CuLi₄Mn₃O₁₆P₄ in Pm, monoclinic was studied in r2SCAN+U, where its formation energy from the elements equals -2.42 eV atom⁻¹.

Within r2SCAN, Sc6CoRu in I4/mmm is found to have a magnetization of 0.23 T and a Fermi-level spin polarization of 63 %.